We ran DFT-r2SCAN on orthorhombic YMo2Fe10 (space group Immm, no. 71) and found that its calculated band gap is 0.00 eV.
We ran r2SCAN+U shifted to the HSE06 gap on monoclinic K2PaV2O7 (space group C2/m, no. 12) and found that its refractive index at 589 nm (at 53° from a) is 0.72, its refractive index at 589 nm (at 36° from c) is 2.10 and its refractive index at 589 nm (along b) is 2.20.